First-principles data

- GaInZn2 (space group Pmma, #51), at the lattice parameters of Zn2GaAl: HISS N(E) within ~0.2 eV of EF 0.251 states/eV per atom
- 4H hexagonal Ag, uniaxially strained by +1% along [11-20]: r²SCAN N(E) within ~0.2 eV of EF 0.264 states/eV per atom, average Fermi velocity 14.38 10⁵ m/s, strain energy 0.025 meV/atom, stress along the uniaxial loading direction (positive for tension) 0.428 GPa